The reaction HfCpCl3 → C5H4Cl3Hf* + H* (by C-H scission; HfCpCl3 = trichloro(cyclopentadienyl)hafnium) at a full inhibitor layer of acetic acid (bound by AcOH → C2H3O2* + ½ H2; 7.6 per nm²), less one molecule per cell, on bare Ru(0001) (1.57 nm² cell) was studied in r²SCAN+rVV10, where its d(C–H) of the reacting pair at the TS equals 1.65 Å, its d(H–Ru) of the reacting pair at the TS equals 1.63 Å and its d(C–Ru) of the reacting pair at the TS equals 2.46 Å.
The reaction Ru(tmm)(CO)3 → C7H5O3Ru* + H* (by C-H scission; Ru(tmm)(CO)3 = tricarbonyl(trimethylenemethane)ruthenium) at a full inhibitor layer of aniline (bound by aniline → C6H6N* + ½ H2; 2.0 per nm²) on pristine W(110) (1.48 nm² cell) was studied in r²SCAN+rVV10, where its d(C–H) of the reacting pair at the TS equals 1.37 Å, its d(H–W) of the reacting pair at the TS equals 1.81 Å and its d(C–W) of the reacting pair at the TS equals 2.21 Å.